Compound & Symmetry & System & Functional & Remark & Result \\
\hline
monoclinic ordered Mo0.5W0.5Ni2Si3 & Pm, no. 6 & - & r²SCAN & - & density 7.386 g/cm³; mean distance to the nearest neighbour 2.302 Å; lattice constant a 5.186 Å; lattice constant b 3.424 Å; lattice constant c 8.650 Å; β of the conventional cell 90.00 ° \\
LaCoSb2 & P4/nmm & (101) surface, 8.0 Å film & GGA-PBEsol & - & net moment 0.09 μB per atom \\
rhombohedral Bi2AgRuO6 & R3, no. 146 & - & r2SCAN+rVV10 & - & largest spin moment on one atom 1.630 μB \\
monoclinic Cu3Ag2F8 & C2/m, no. 12 & - & GGA-PBEsol & - & elastic Debye temperature 161.6 K \\
trigonal Ga3N2P & P3m1, no. 156 & neutral V_Ga (next to 3 N), 24-atom cell & GGA-PBEsol & - & density of states within about 0.4 eV of the Fermi level 0.289 states/eV per atom \\
monoclinic SnSi6 & C2/m, no. 12 & neutral V_Si (site 5 of 6), 42-atom cell, Si-rich & PET-OMat-S (machine-learned potential) & - & defect formation energy 3.31 eV \\
hexagonal PdIr2W & P-6m2, no. 187 & under +0.75% of biaxial strain in the (0001) plane & GGA-PBEsol & - & density of states within about 0.4 eV of the Fermi level 0.755 states/eV per atom \\
orthorhombic Sc3Te4 & Pbam, no. 55 & - & HSE & - & density of states within about 0.4 eV of the Fermi level 0.276 states/eV per atom \\
AlB2-type manganese diboride & - & Ge_Mn, 1 in 8 & HSE & not the ground state & density of states within about 0.4 eV of the Fermi level 0.215 states/eV per atom; spin polarisation near the Fermi level -5.78 %; net spin moment of the cell 28.32 μB; largest spin moment on one atom 4.105 μB \\
Sc2Ru3Al & Cmmm & (010) surface, 13.1 Å film & DFT-LDA & - & work function 3.96 eV \\
monoclinic Ta3Zr5C4 & Cm, no. 8 & - & HSE & - & density of states within about 0.4 eV of the Fermi level 0.442 states/eV per atom; highest zone-centre vibration of the computed cell 683.1 cm⁻¹ \\
orthorhombic barium vanadium sulfide & Cmc21, no. 36 & - & HSE & - & net moment 0.20 μB per atom \\
rhombohedral MnK4Br6 & R-3c, no. 167 & neutral Mn_Br, 44-atom cell, from the pure elements & r²SCAN & - & defect formation energy 6.33 eV \\
monoclinic rubidium ozonide & P21/c, no. 14 & (001) slab, 11.2 Å film & EV93 & - & calculated smallest direct gap 0.711 eV \\
Sn4Ge4SeTe7 & P1 & neutral Se-on-Ge antisite (site 1 of 4), 32-atom cell & B1WC & - & calculated widest gap near the Fermi level 0.268 eV; calculated gap between filled and empty levels 0.000 eV \\
trigonal Fe2HfBa3O9 & P-3m1, no. 164 & neutral O_i, 30-atom cell & SCAN+rVV10 & - & net spin moment of the cell 16 μB; largest spin moment on one atom 3.443 μB \\
cubic SnTiBa2O6 & Fm-3m, no. 225 & neutral V_Ti, 40-atom cell & r²SCAN & - & mean outward shift of the defect site's first shell of neighbours 0.120 Å; largest shift of a host atom 0.120 Å \\
Ba2Mg4Sn3Sb & P-4m2 & neutral Ba interstitial, 30-atom cell & r²SCAN & - & density of states within about 0.4 eV of the Fermi level 0.174 states/eV per atom \\
tetragonal Ta2HfN & P4/nmm, no. 129 & (100) slab, 6.5 Å film & GGA-PBEsol & - & density of states within about 0.2 eV of the Fermi level 0.869 states/eV per atom \\
CuHf2Bi3 & P-4m2 & neutral Bi interstitial, 24-atom cell, from the pure elements & GGA-PBEsol & - & defect formation energy 0.71 eV \\
monoclinic Ag2Pt3Ti & P2/m, no. 10 & - & EAM (force field) & doubtful: it relaxed to a cell whose proportions differ from the given one's by over 8% & volume 15.6 Å³ per atom \\
monoclinic ordered Cd0.4Zn0.6S0.4Te0.6 & Cm, no. 8 & In_Cd (next to 4 Te), 1 in 6 & r²SCAN & doubtful & substitution energy 0.89 eV \\
HfNiGa & P-62m & - & r²SCAN & - & calculated band gap 0.00 eV \\
orthorhombic NiCoPdIrSi2 & Pmm2, no. 25 & - & vdW-DF-cx & - & density of states within about 0.4 eV of the Fermi level 0.779 states/eV per atom \\
Ti4RhPd & P4/mmm & neutral Rh-on-Ti antisite (next to 4 Pd, 1 Rh and 9 Ti), 54-atom cell, from the pure elements & GGA-PBEsol & - & defect formation energy 0.00 eV \\
trigonal ZnTi6As2 & P31m, no. 157 & neutral Ti_Zn, 54-atom cell & r2SCAN+SOC & - & density of states within about 0.4 eV of the Fermi level 0.729 states/eV per atom \\
monoclinic ordered HfSSe0.5Te0.5 & Pm, no. 6 & - & PET-OMat-S+D3(BJ) (machine-learned potential) & - & bulk modulus 34 GPa \\
rhombohedral ZnPdSr2 & R3m, no. 160 & neutral Zn_Pd, 28-atom cell, from the pure elements & r²SCAN & - & defect formation energy 1.13 eV \\
tetragonal PtCu4Ca2Ge3 & P-4m2, no. 115 & neutral Pt_Ge (4-fold site), 30-atom cell & r²SCAN & - & mean outward shift of the defect site's first shell of neighbours 0.086 Å; largest shift of a host atom 0.095 Å \\
Nb9Te16Se2 & Cm & middle pair & HSE12 & doubtful: it includes the strain energy of another functional's geometry & interaction energy of the pair (negative for attraction) 0.257 eV \\
Cs2PdTe2 & Immm & - & r²SCAN & - & mean electron mass 0.66 electron masses \\
BaSb2Al2O7 & R32 & - & MS2 & - & calculated band gap 3.56 eV \\